Computed values

Crystal & Symmetry & System & Functional & Remark & Result \\
\hline
cubic Co (cobalt) & #225 & freestanding 1.84-nm-thick (110)-oriented thin film, 15 atomic layers & DFT (PBEsol) & this method missed its lab check on elements' work functions & WF 4.50 eV \\
GaP (gallium phosphide) & - & O–H defect pair (O$_{P}$–H$_{i}$), charge 0, atom: P with 4 Ga at 2.33 to 2.35 Å, 3.1 Å from the defect & HSE06 ΔSCF on r2SCAN geometries & such values missed their lab check, which had only other elements; one k-point can split like atoms by about 0.3 eV & ΔBE(P 2p) vs. defect-free bulk -0.14 eV \\
a regular O atom near the interface of Al2O3 on cation-terminated In0.5Ga0.5As(001) & - & 0.6 Å into the amorphous Al2O3 from interface 1, the upper cation-terminated (001) face of In0.5Ga0.5As against Al2O3, total charge +1, reaction: H in a bond of the channel → H on the interface's O & r2SCAN + harmonic transition-state theory & one path at one site in one model; the bonds that change differ from those named; only H's modes are counted, with one too many at the saddle; no tunnelling; not checked against measurements & hydrogen-to-deuterium isotope effect on the backward reaction rate at 125 °C 2.3; hydrogen-to-deuterium isotope effect on the backward reaction rate at 400 °C 1.6 \\
interstitial O near the interface of amorphous Al2O3 on amorphous In3GaZn2O8 & - & 7.3 Å into the amorphous In3GaZn2O8 from interface 2, bonded to 1 In + 1 O + 1 Zn at charge +2, bonded to 2 In + 2 Zn at charge -2 & TASK & one site in one model; the same calculation in HSE06 missed its lab check & effective correlation energy U_eff at charge state 0 0.71 eV; effective correlation energy U_eff at charge state -1 -0.19 eV \\
HfSiO4 & I41/amd & Si on Hf's site next to a vacancy of O, charge -1, spin 1/2, about C1 symmetry, nucleus: Hf with 7 O at 2.06 to 2.32 Å, 3.92 Å from the atom with the most spin & HSE06 hybrid DFT & the isotropic part lacks core polarization & smallest-magnitude principal value of the ¹⁷⁷Hf hyperfine tensor 1.11 MHz; ¹⁷⁷Hf A-tensor eigenvalue of intermediate magnitude 1.59 MHz; ¹⁷⁷Hf A-tensor eigenvalue of largest magnitude 3.64 MHz \\
hydrogen-free silicon oxycarbide glass with 9 atomic percent carbon (simulated as Si$_{42}$C$_{10}$O$_{64}$) & - & reaction Si-C + H2S → Si-SH + H-C of one molecule with one Si-C bond, at one 1.88 Å bond picked as typical, with the attacked Si bonded to 2 O and 2 C, and the leaving C to 4 Si at angles of 87°, 109° and 139° to the bond & rev-vdW-DF2 on r2SCAN+rVV10 geometries & the same calculation in r2SCAN+rVV10 missed its lab check on reaction energies; the glass is a bond-switching model & reaction energy ΔE referenced to the isolated molecule and the bare glass, negative if favorable 1.16 eV \\
Si$_2$H$_6$* decomposition to SiH$_3$SiH$_2$* and H* on the (211) face of iridium carrying 1.6 acetylacetonate groups per square nanometer & - & 1.82 nm² cell, acac: acetylacetonate & harmonic transition-state theory on r2SCAN+rVV10//rev-vdW-DF2 & the same calculation in rev-vdW-DF2 missed its lab check on clean surfaces' barriers; the layer has a lower arrangement that the search missed; the search may have missed a lower arrangement of the layer; the saddle is mainly another motion than the bond's breaking; may be too fast, as any rise to the separated fragments isn't counted; a reactant or product has no intact minimum & log10 of the reactive sticking probability at 300 °C, assuming no blocking by the layer 0.0 \\
aqueous-phase reaction of HF$_2$⁻ and NH$_4$⁺ with the silicon cluster model SiHF$_2$-SiH$_3$ that breaks the Si–Si bond & - & 3 further explicit waters, etchant at 1 mol/L, its parts already together, associative path & LC-ωPBE-D3(BJ)/SMD//B3LYP-D4 & this method missed its lab check & ΔG of the reactant complex vs. separated reactants (25 °C) 24.1 kJ/mol; G$_{rel}$ of the 1st TS (forming Si–F bond, 25 °C, zero at separated reactants) 25.7 kJ/mol; G$_{rel}$ of the 1st intermediate (adduct, T = 25 °C, referenced to separated reactants) -1.5 kJ/mol; ΔG‡ of TS2 (Si–F bond making with H transfer, 25 °C) measured from the separated reactants 36.5 kJ/mol; relative free energy at 25 °C of the adduct formed as the second intermediate, with the sum of the isolated reactants set to zero 30.1 kJ/mol; TS3 Gibbs energy relative to the reactant asymptote, Si-Si bond rupture, 25 °C 79.5 kJ/mol \\
Gd-doped m-HfO$_2$ (P21/c), 6.25 cat% Gd, with 1.56% compensating O vacancies & - & clamped to the polar phase's (111) plane at +1% biaxial strain, in its own lowest orientation, one quasi-random Hf30Gd2O63 cell & DFT-LDA & not checked against measurements; the monoclinic phase is strongly distorted & total energy relative to the ferroelectric orthorhombic (Pca2_1) film 65.0 meV per formula unit \\
a-In-Zn-O (cation ratio In:Zn = 1:3) & - & O atom (neighbours Zn at 1.95 Å (which has 5 O), Zn at 2.00 Å (4 O), In at 2.11 Å (5 O), In at 2.28 Å (5 O); 3.44 Å from the defect) at an O vacancy holding one H (charge -1; as H on metal; the missing O was bonded to 1 In and 3 Zn; nearest metals Zn at 1.9 Å, Zn at 2.0 Å, Zn at 2.1 Å, In at 2.2 Å and Zn at 3.1 Å) & HSE06 ΔSCF on r2SCAN geometries & not checked against measurements; a learned potential made the glass; it may ionize in a larger cell; metals trap two of the electrons, and in HSE06 such forms are almost never as stable as charge +1; without the cell's charged background, about 0.2 eV higher per unit of positive charge & O 1s core-level binding energy shift relative to the O average in the defect-free film -0.47 eV \\
monoclinic zirconia & - & substitutional Os on the Zr site (Os$_{Zr}$), charge 0, spin 1, about C1 symmetry, nucleus: Os with 6 O at 1.92 to 2.15 Å, part of the defect and with the most spin & DD-PBE0 on HSE06 geometries & transition-metal guests' couplings missed their lab check; the orbital term is left out, and may be large; the isotropic part lacks core polarization & Os-189 anisotropic HFCC b (A∥ = a + 2b) 47.5 MHz \\
the reaction SiOCH(CH3)2* → CH3CH(CH3)O* + Si* on Si/Ti-terminated C54-TiSi2(131) (axes a < b < c) & - & - & rev-vdW-DF2 & - & d$_{TS}$(O-Si), breaking bond 2.25 Å; magnitude of the imaginary vibrational wavenumber at the saddle point, slab kept rigid 185 cm^-1; q$_{Bader}$(ads) at the TS -0.46 e; zero-point energy correction to the forward activation energy -0.02 eV \\
*CHCHN → *C$_2$H$_2$ + *N on the Co/Si-terminated CoSi$_2$(110) facet & - & - & RPBE//rev-vdW-DF2 & - & forward activation barrier from the adsorbed reactant 1.49 eV \\
dissociation of adsorbed MoBr$_4$ into MoBr$_3$* and Br* on Si-terminated MoSi$_2$(112) (tetragonal phase) bearing 4.0 N(CH$_3$)$_2$ per nm² & - & 1.24 nm² cell & harmonic transition-state theory on RPBE//rev-vdW-DF2 & an adsorbed state may be short-lived; the surface itself rearranges; the layer rearranges into a higher form than its reference, and a lower one may exist; the path may rise further; only an estimate, as no saddle converged; may be too fast, as any rise to the separated fragments isn't counted; the reactant is unbound in this method, so this means little & log10 k$_{fwd}$ (s⁻¹) at 200 °C -29.5; log10 k$_{fwd}$ (s⁻¹) at 300 °C -22.6; log10 k$_{fwd}$ (s⁻¹) at 400 °C -17.9 \\
bare cubic TaN(100), distorted & - & surface Ta atom (bonded to 5 N, and to C of the adsorbate; 0.6 Å below the adsorbate-free surface's top heavy atom) beside intact adsorbed Pt(MeCp)Me3, coverage 0.65 per nm² & RPBE ΔSCF on r2SCAN+rVV10 geometries & its lab check passed, but had no case like this; the thin slab distorts; the surface is metastable, as it has a lower form; partly dissociated, with a bond stretched by over 18%; the slab is probably too thin, so it may be 0.4 eV off & Ta 4f7/2 BE shift from the substrate signal -0.10 eV \\
MoI$_4$ adsorbed on the Mo(110) surface precovered with 10.7 × 10^14 H atoms/cm² & - & 1.12 nm² cell & RPBE//rev-vdW-DF2 & the same calculation in rev-vdW-DF2 missed its lab check on clean surfaces; it may split as it lands & adsorption energy (negative values indicate binding) -3.20 eV \\
wurtzite GaN & P63mc & Ca on Ga's site next to Ca on Ga's site, charge -1, spin 1/2, about Cs symmetry, nucleus: Ga with 4 N at 1.91 to 1.94 Å, 1.91 Å from the atom with the most spin, mean of 2 alike & HSE06 hybrid DFT & the isotropic part lacks core polarization & gallium-69 contact hyperfine constant -97.9 MHz; ⁶⁹Ga anisotropic hyperfine parameter b (A∥ = a + 2b) -1.40 MHz \\
the reaction Ru(chd)(CO)3* → Ru(chd)(CO)2* + CO* on Al-terminated RuAl(100) precovered with 22.3 Ru per nm² & - & 1.61 nm² cell, chd: 1,3-cyclohexadiene & rev-vdW-DF2 & this method missed its lab check on clean surfaces' barriers; the surface itself rearranges; the layer rearranges into a higher form than its reference, and a lower one may exist; an adsorbate's ring lies on the surface, and has nearly left its metal; it may split as it lands; the barrier may be too high, as the path starts above the reactants' lowest state; the search may have missed a lower arrangement of the layer & forward activation barrier from the adsorbed reactant 0.50 eV \\
single oxygen vacancy near the interface between (100)-oriented orthorhombic Hf$_{0.5}$Zr$_{0.5}$O$_2$ and the amorphous Al$_2$O$_3$ beneath it & - & 5.1 Å into the amorphous Al2O3 from interface 2, at a site bonded to 3 Al, Fermi level at the VBM of orthorhombic Hf0.5Zr0.5O2, against O2 molecules & r2SCAN meta-GGA & one site in one model; not checked against measurements & formation energy, charge state +1 4.26 eV; formation energy, charge state 0 6.73 eV \\
gas-phase SiF$_4$ + AlI$_3$ ligand-exchange product complex before dissociation into SiF$_3$I and AlFI$_2$ & - & singlet & PBE0-D3(BJ)//ωB97X-D3(BJ) & not checked against measurements & H$_{rel}$ (298 K, separated reactants as zero) 14.2 kJ/mol \\
HF-dosed β-Si$_3$N$_4$(0001) with 6.0 nm⁻² OH and 6.0 nm⁻² NH, at HF coverage 4.0 nm⁻² & - & 1.50 nm² cell & r2SCAN+rVV10 & a rebuilt layer, which a real surface needn't reach; from a provisional projection; the starting surface has a lower form & baseline mean ICOHP per surviving N–Si back bond, prior to modification, surface N that goes on to bond 1 added H -8.23 eV; mean ICOHP of remaining nitrogen–silicon back bonds after the modification at surface N attached to 1 added H -8.40 eV \\
bare (100) facet of CaO & - & reaction Ca* + 2 HCl(g) + CO(g) → Ca vacancy holding 2 H + CaCl2(CO)(g) at a top Ca atom (originally bonded to 5 O), 1.37 nm² cell & ωB97M-V//r2SCAN+rVV10 & not checked against measurements & overall reaction energy per atom removed -0.15 eV \\
the aqueous cleavage of the Si-N bond of Si(CH3)2(NH2)-NHSiH3 (a cluster model of SiCN) by H2PO4⁻ & - & 3 further explicit waters, etchant at 1 mol/L, associative path & ωB97M-V/C-PCM//B3LYP-D4 & this method missed its lab check; ωB97M-V's Si-N barriers are far below those from measured etch rates & Gibbs energy of activation at 25 °C taken as the largest increase from the reactants or any preceding minimum 62.1 kJ/mol; log10 of the per-bond transition state theory rate in s⁻¹ at 25 °C in 1 M etchant 1.9 \\
anatase titanium dioxide & - & Ni interstitial migration, path: the lowest for long-range travel, charge +2 & r2SCAN meta-GGA & a rival form or path lies close; not checked against measurements & ΔV$_m$ (> 0 if the migration barrier rises under compression) 1.6 Å3 \\